DFT results

CH3OH* on O-precovered Ru(0001), 9.8 O nm⁻² (lateral cell area: 1.02 nm²) was studied in rev-vdW-DF2, where its nearest-neighbour O_ads–Ru_surf distance equals 2.20 Å, its longest carbon-hydrogen bond length in the adsorbate equals 1.10 Å, its r(C–O) within the adsorbate equals 1.46 Å and its r(O–H) within the adsorbate equals 0.98 Å.